Computed values

Within optB88-vdW//rev-vdW-DF2, the conversion of adsorbed Si2H6 to 2 SiH3 adsorbates on acac/Ir(111) at a surface ligand density of 3.1 nm⁻² (1.61 nm² cell, acac: acetylacetonate) (remark: not checked against measurements; it may split as it lands; a bond is so stretched that an adsorbate may be little more than its pieces; the layer rearranges into a higher form than its reference, and a lower one may exist; the layer has a lower arrangement that the search missed; the search may have missed a lower arrangement of the layer) is found to have a reaction energy relative to isolated adsorbed species, without coadsorbate interactions of -2.30 eV.
the dissociation of adsorbed HCOOH to adsorbed HCO and OH on the Rh(211) surface with CO preadsorbed at a coverage of 9.4 nm⁻² (surface cell area 1.07 nm²) was studied in RPBE//rev-vdW-DF2 (remark: not checked against measurements), where its reaction energy relative to isolated adsorbed species, without coadsorbate interactions equals 1.06 eV.